[LAK on r2SCAN geometries] amorphous InGaZnO₄, O atom (bonded to 1 In, 2 Ga and 1 Zn; 3.15 Å from the defect) at interstitial H (charge -1; as a hydroxyl; nearest metals Zn at 2.3 Å, Ga at 2.5 Å, Zn at 2.8 Å, Ga at 2.9 Å and Ga at 3.2 Å) (remark: such values missed their lab check; a learned potential made the glass; it may ionize in a larger cell; metals trap two of the electrons, and in HSE06 such forms are almost never as stable as charge +1; includes a lasting rearrangement of the glass): ¹⁷O quadrupolar coupling constant C_Q = 3.37 MHz